Computed values

- HfWO4 in Cmmm, (010) face, 3.5 Å thick film: WC density of states within about 0.2 eV of the Fermi level 0.476 states/eV per atom
- D022 VAl3, (100) face, 7.5 Å thick film: DFT (r2SCAN) density of states within about 0.2 eV of the Fermi level 0.721 states/eV per atom
- WSi2, film with its surfaces parallel to the (001) planes, thickness ≈ 12 Å: DFT-PBE density of states within about 0.2 eV of the Fermi level 0.506 states/eV per atom
- TiSi in Cmmm, (010) face, 10.5 Å thick film: DFT (r2SCAN) density of states within about 0.2 eV of the Fermi level 0.690 states/eV per atom
- InSb, film with its surfaces parallel to the (100) planes, ~12 Å thick, outermost Sb replaced by N: DFT (LDA) (remark: doubtful) density of states within about 0.2 eV of the Fermi level 0.299 states/eV per atom
- Nb, film with its surfaces parallel to the (110) planes, ~12 Å thick, outermost Nb replaced by V: DFT-PBE density of states within about 0.2 eV of the Fermi level 1.369 states/eV per atom, spin polarisation near the Fermi level -12.48 %, largest spin moment on one atom 1.142 μB
- SrZn2Sb2 in P-3m1: DFT-PBEsol (remark: doubtful) density of states within about 0.2 eV of the Fermi level 0.042 states/eV per atom
- SnMoS2Se2 in Pm, 2D form, thickness of 2 layers: PBE+D3(BJ) density of states within about 0.2 eV of the Fermi level 0.348 states/eV per atom
- beta-Sn in I41/amd, (110) face, 10.5 Å thick film: DFT (LDA) (remark: doubtful) density of states within about 0.2 eV of the Fermi level 0.513 states/eV per atom
- HfNbSe4 in P2/m: DFT-PBEsol density of states within about 0.2 eV of the Fermi level 0.412 states/eV per atom
- TaMoSe4 in C2/m, 2D form, 1L: optB88-vdW density of states within about 0.2 eV of the Fermi level 0.612 states/eV per atom
- Fe, film with its surfaces parallel to the (001) planes, ~7 Å thick, outermost Fe replaced by Mn: WC density of states within about 0.2 eV of the Fermi level 1.014 states/eV per atom, spin polarisation near the Fermi level 46.39 %, largest spin moment on one atom 3.402 μB
- Cu, film with its surfaces parallel to the (0001) planes, thickness ≈ 13 Å: DFT-PBE density of states within about 0.2 eV of the Fermi level 0.353 states/eV per atom
- beta-tin Si in I41/amd, (001) face, 22.4 Å thick film: DFT-PBEsol density of states within about 0.2 eV of the Fermi level 0.375 states/eV per atom
- CoNiGe2 in Pmc21: DFT-PBE density of states within about 0.2 eV of the Fermi level 0.364 states/eV per atom
- C49 TiSi2 in Cmcm, (001) face, 3.6 Å thick film: DFT (LDA) (remark: doubtful) density of states within about 0.2 eV of the Fermi level 0.692 states/eV per atom
- TiSnS4 in Cm, sheet, 2 layers: PBE+D3(BJ) (remark: doubtful) density of states within about 0.2 eV of the Fermi level 0.134 states/eV per atom
- rock-salt ZrN, (001) face, 11.5 Å thick film: DFT-PBE density of states within about 0.2 eV of the Fermi level 0.341 states/eV per atom
- MnCu in R-3m, (10-10) face, 4.9 Å thick film: DFT-PBEsol (remark: doubtful) density of states within about 0.2 eV of the Fermi level 1.390 states/eV per atom
- HfZrSi2 in Pmn21, (100) face, 7.5 Å thick film: PW91 density of states within about 0.2 eV of the Fermi level 0.441 states/eV per atom
- CoSn2 in I4/mcm, (101) face, 10.2 Å thick film: DFT-PBE density of states within about 0.2 eV of the Fermi level 0.741 states/eV per atom
- TiNbSi2 in Cmmm, (010) face, 9.0 Å thick film: DFT-PBEsol density of states within about 0.2 eV of the Fermi level 0.694 states/eV per atom
- Ca2Au2Pb in P4/mbm, (100) face, 11.9 Å thick film: WC (remark: doubtful) density of states within about 0.2 eV of the Fermi level 0.491 states/eV per atom
- fcc Pt, (001) face, 7.8 Å thick film: LDA (VWN)+SOC density of states within about 0.2 eV of the Fermi level 1.649 states/eV per atom
- NaTl in Pm-3m, (110) face, 8.1 Å thick film: DFT-PBE density of states within about 0.2 eV of the Fermi level 0.636 states/eV per atom
- Ag3Pd in Pm-3m: AM05 (remark: doubtful) density of states within about 0.2 eV of the Fermi level 0.279 states/eV per atom
- Ag2CuSn in P21/m, (010) face, 4.6 Å thick film: DFT-PBE density of states within about 0.2 eV of the Fermi level 0.490 states/eV per atom
- orthorhombic PtSi, (010) face, 3.6 Å thick film: DFT (LDA) density of states within about 0.2 eV of the Fermi level 0.642 states/eV per atom
- LuY in R-3m: DFT-PBEsol density of states within about 0.2 eV of the Fermi level 1.415 states/eV per atom
- cuprostibite (Cu2Sb), (001) face, 6.2 Å thick film: DFT-PBE (remark: doubtful) density of states within about 0.2 eV of the Fermi level 0.348 states/eV per atom
- PtPd in I41/amd, (110) face, 9.8 Å thick film: DFT-PBE density of states within about 0.2 eV of the Fermi level 2.101 states/eV per atom
- TiNbAl6 in C2/m: DFT-PBE density of states within about 0.2 eV of the Fermi level 0.334 states/eV per atom